First-principles data

DFT-r2SCAN gives Hf3NbB4 (hafnium niobium boride) in Amm2, No. 38 a ρλ along the worst axis of 19.7 ×10⁻¹⁶ Ω m².

DFT-r2SCAN gives MnPd7Te2 (manganese palladium telluride) in I4/mmm, No. 139 a ρλ along the worst axis of 18.1 ×10⁻¹⁶ Ω m² and a spin polarization of the current of 27 %.

DFT-r2SCAN gives ZrNbSb (zirconium niobium antimonide) in Pnma, No. 62 a ρλ along the worst axis of 29.2 ×10⁻¹⁶ Ω m².

DFT-r2SCAN gives TaVW in Imma a ρλ along the worst axis of 15.6 ×10⁻¹⁶ Ω m².

DFT-r2SCAN gives ZrMnCo2Ir2Al2 in P-4m2 a ρλ along the worst axis of 62.7 ×10⁻¹⁶ Ω m² and a spin polarization of the current of 94 %.

DFT-r2SCAN gives NbPt4Be3 intermetallic in P4/mmm, No. 123 a ρλ along the worst axis of 19.7 ×10⁻¹⁶ Ω m².

DFT-r2SCAN predicts that Sr2PdZn2 intermetallic in C2/m, No. 12 has a ρλ along the worst axis of 26.8 ×10⁻¹⁶ Ω m².

DFT-r2SCAN gives Cr4Mn2Ga3N3 (chromium manganese gallium nitride) in C2/c, No. 15 a ρλ along the worst axis of 751 ×10⁻¹⁶ Ω m².